First-principles data

* cubic gallium arsenide, Zn_Ga-As_Ga pair: r²SCAN pairing energy ((As_Ga-Zn_Ga)^+1 from As_Ga^+2 + Zn_Ga^-1, positive means attraction) 0.57 eV, pairing energy ((As_Ga-Zn_Ga)^0 from As_Ga^+1 + Zn_Ga^-1, positive means attraction) 0.30 eV, pairing energy ((As_Ga-Zn_Ga)^-1 from As_Ga^0 + Zn_Ga^-1, positive means attraction) 0.05 eV